First-principles data

With r²SCAN, we obtain for Na2SiSe3 (space group Cmc21) a volumetric mass density of 3.10 g/cc, an energy above the convex hull of competing phases of 39 meV/atom and a cohesive energy E_c of 3.38 eV atom⁻¹.

With r²SCAN, we obtain for Pt3ZnB (space group R-3m) a volumetric mass density of 15.42 g/cc, an energy above the convex hull of competing phases of -2 meV/atom, a cohesive energy E_c of 5.37 eV atom⁻¹ and a total DOS at the Fermi energy of 0.17 per eV per atom.